lead monoselenide (PbSe), two-dimensional (2D) nanosheet, strained +1.2% along both in-plane axes by optB88-vdW -> electron affinity χ 3.38 eV
SnPtS₄, two-dimensional (2D) nanosheet by PBEsol -> electron affinity χ 4.94 eV
WMoSe4, sheet, +3% biaxial strain in its plane by r2SCAN -> electron affinity χ 4.33 eV
GaS, sheet by r2SCAN -> electron affinity χ 3.70 eV
WMoS₄, two-dimensional (2D) nanosheet, strained +1.5% along both in-plane axes by PBEsol -> electron affinity χ 4.28 eV
indium monoiodide (InI), two-dimensional (2D) nanosheet by revPBE -> electron affinity χ 2.60 eV
molybdenum(IV) selenide (MoSe₂), two-dimensional (2D) nanosheet by rSCAN -> electron affinity χ 4.09 eV
Mo2SeS3, sheet, -1.6% uniaxial strain along a shortest lattice vector by PBEsol -> electron affinity χ 3.99 eV
Pb₂SSe, two-dimensional (2D) nanosheet by HSE06 (remark: doubtful) -> electron affinity χ 2.80 eV
GeBi₂STe₃, two-dimensional (2D) nanosheet, in-plane uniaxial ε = +1.5%, ⊥ shortest lattice translation by HSE06 (remark: doubtful) -> electron affinity χ 5.06 eV
cadmium diiodide (CdI₂), two-dimensional (2D) nanosheet by PBE -> electron affinity χ 3.94 eV
Zn₃GeSSe₂Te, two-dimensional (2D) nanosheet by HSE06 -> electron affinity χ 3.42 eV